{"formula": "SiGe5N8", "sg": "Pm", "case": "neutral Si-on-Ge antisite (site 5 of 5), 28-atom cell, from the pure elements", "xc": "DFT (PBEsol)", "formation energy [eV]": -2.32}
{"formula": "Ge₂Sb₄Se₃Te₅", "case": "neutral V_Te center (site 1 of 5) in a sheet, pure-element reservoirs, 28-atom supercell", "xc": "DFT-LDA", "remark": "doubtful: it includes the strain energy of another functional's geometry", "formation energy [eV]": 1.57}
{"formula": "Ba₂BiSbO₄Cl₂", "sg": "Amm2", "case": "neutral V_Cl center (4-fold site), pure-element reservoirs, 30-atom supercell", "xc": "MACE-MPA-0+D3(BJ) (machine-learned potential)", "formation energy [eV]": 3.13}
{"formula": "NiO (nickel oxide)", "sg": "R3̄m", "case": "neutral V_O center, 28-atom cell, O-rich growth conditions", "xc": "DFT (PBEsol)", "formation energy [eV]": 2.45}